With PBEsol, we obtain for a TiCrC2(11-20) slab (space group R-3m, no. 166) (8.8 Å thick film) (remark: doubtful) a work function of 4.46 eV.
In experiments on the (111) surface of Ag (Fm-3m), the work function is 4.46 eV (single crystal, (111) face). With AM05, we obtain for a fcc Ag(111) slab (7.2 Å thick film) a work function of 4.60 eV.
With vdW-DF-cx, we obtain for a MoSi2-type Au2Al(001) slab (space group I4/mmm, no. 139) (13.1 Å thick film) a work function of 4.43 eV.
Calculations on a slab cut parallel to the (001) plane of TiAl4 (~10 Å thick ({310} of the parent cubic lattice), outermost Al replaced by Pt) with PBE yield a work function of 4.71 eV.
With PBEsol, we obtain for a slab cut parallel to the (111) plane of Co (thickness ≈ 8 Å, Ru substituted for the outermost Co) a work function of 5.34 eV.
With PBE, we obtain for a Mn3Ni6InGa2(10-10) slab (space group P-3m1, no. 164) (3.6 Å thick film) a work function of 4.14 eV.
Calculations on a Sn3Si2CGe4(100) slab (space group Imm2, no. 44) (8.0 Å thick film) with PBE+D3(BJ) yield a work function of 4.31 eV.
With PBE+D3, we obtain for a (111) film of Mg3Cd (about 8 Å thick, with Ag for the outermost Cd) a work function of 3.82 eV.
With LDA, we obtain for the (11-20) surface of CoAg (space group P-6m2) (7.9 Å film) a work function of 4.58 eV.
Calculations on a slab cut parallel to the (111) plane of PdAl2 (thickness ≈ 14 Å, Cd substituted for the outermost Al) with PBE yield a work function of 3.72 eV.
Calculations on a MgPb(001) slab (space group C2/m, no. 12) (10.7 Å thick film) with r2SCAN+rVV10 yield a work function of 3.92 eV.
As measured, Lu (hcp, P63/mmc) has a work function of 3.3 eV. Calculations on the (11-20) surface of Lu (space group P63/mmc) (7.0 Å film) with PBE yield a work function of 3.02 eV.
Calculations on a slab cut parallel to the (111) plane of CoSi2 (thickness ≈ 9 Å, Ta substituted for the outermost Si) with PBEsol yield a work function of 3.77 eV.
With rVV10, we obtain for a sheet of SnCuO2 (space group P4mm) (3 layers) (remark: doubtful) a work function of 5.13 eV.
With PBE, we obtain for V_Ge⁰ (next to 2 S and 1 Se) in a sheet of Ge2SSe (32-atom simulation cell) a work function of 5.02 eV.
With BLYP, we obtain for a NiAs-type NiSe(10-10) slab (12.6 Å thick film) a work function of 4.91 eV.